r2SCAN run on Sr4(CN2)N2 [Pnma] finished: energy above the convex hull = 0.0 meV/atom, E_coh per atom = 4.61 eV atom⁻¹, crystal density = 4.12 g/cm^3
r2SCAN and r2SCAN+rVV10 run on monoclinic BaSb2O4 [C2/m, no. 12] finished: static k value = 25.7
HSE06 with spin–orbit coupling run on orthorhombic Al5P3Se3 [Pmm2, no. 25], holes finished: S (900 K, doping 1e+18 cm⁻³) = 657 μV K⁻¹, S (900 K, doping 1e+19 cm⁻³) = 458 μV K⁻¹, S (900 K, doping 1e+20 cm⁻³) = 261 μV K⁻¹, S (900 K, doping 1e+21 cm⁻³) = 72 μV K⁻¹
r2SCAN run on monoclinic SnLi2O3 finished: root-mean-square displacement of Li along one axis at 298 K = 0.155 Å, root-mean-square displacement of Sn along one axis at 298 K = 0.067 Å, root-mean-square displacement of O along one axis at 298 K = 0.083 Å
r2SCAN and HSE06 run on tetragonal HgCu2CaBa2O6 [P4/mmm, no. 123] finished: static k value = 11.2
r2SCAN+rVV10 run on trigonal ThSnI6 (thorium tin iodide) [P-31c, no. 163], absolute temperature 300 K finished: phonon frequency below which 50% of the heat is carried for a grain size of 100 nm = 24 cm-1, phonon frequency below which 90% of the heat is carried for a grain size of 100 nm = 111 cm-1
r2SCAN run on Y3BO6 [Cmc21] finished: maximum thickness-shear electromechanical coupling coefficient k² = 4.1 %, largest effective e_31 of a substrate-clamped film = 0.80 C m⁻², highest piezoelectric harvester figure of merit = 4.9 GPa
r2SCAN run on molybdomenite (PbSeO3) finished: energy above the convex hull = 0.0 meV/atom, E_coh per atom = 3.89 eV atom⁻¹, crystal density = 6.95 g/cm^3, ΔH_f (incl. SOC) = -1.045 eV atom⁻¹; vs experiment: density = 7 g/cm³ (monoclinic, 298 K), formation enthalpy = -127.3 kcal/mol (298 K)
r2SCAN run on monoclinic BaB2S4 [Cc, no. 9], absolute temperature 600 K finished: κ_L = 0.82 W/m·K, monoisotopic lattice thermal conductivity = 0.84 W/m·K, κ_ph with boundary scattering for 100 nm grains = 0.74 W/m·K, lattice thermal diffusivity = 0.47 mm²/s, C_V per unit volume = 1.76 MJ/(m³ K), C_v-weighted anharmonic phonon linewidth as % of frequency = 5.6
r2SCAN run on K2CdP2O7 [C2/c] finished: electron polaron coupling constant α = 3.39, stabilisation energy of the electron polaron = 161 meV, polaron effective mass m*_p (electron) = 1.1 m_e, hole polaron coupling constant (Froehlich alpha) = 7.44, mean energy of the longitudinal polar phonons = 45 meV
r2SCAN run on MgZn3Se4 [P-43m] finished: mean energy of the longitudinal polar phonons = 32 meV
r2SCAN run on cubic Sc-Ru-Al compound Sc6Ru7Al16 [Fm-3m, no. 225] finished: average frequency weighted by the Sc partial VDOS = 186 cm-1, average frequency weighted by the Ru partial VDOS = 160 cm-1, average frequency weighted by the Al partial VDOS = 286 cm-1